amorphous InGaZnO4 (cooled at 3 K/ps), O atom (neighbours Ga at 1.95 Å (which has 5 O), Zn at 2.00 Å (5 O), In at 2.15 Å (5 O), In at 2.37 Å (6 O)), defect-free, quenched sample 1, 1 eV broadening, energy scale calibrated to ZnO's measured peak
functional: r²SCAN with half a core hole
remark: such values missed their lab check; a learned potential made the glass
leading-edge position of the O K-edge XAS at σ_abs = 0.25 Mb: 531.78 eV
centroid energy of the O K-edge absorption spectrum between 528 and 548 eV: 538.85 eV
X-ray absorption peak energy Ep (O K edge, 1st of 2 peaks): 534.6 eV
absorption peak position E_peak at the O K edge (peak 2 of 2): 539.2 eV